Compound; Case; Functional; Remark; Solution energy (against bulk Rh) [eV]
Rh interstitial in a-Ta2N; starting positions at the largest voids, after relaxation, mean over sites; DFT (r2SCAN); "not checked against measurements; a learned potential made the glass; an estimate, as the glass settled further at some sites"; -0.59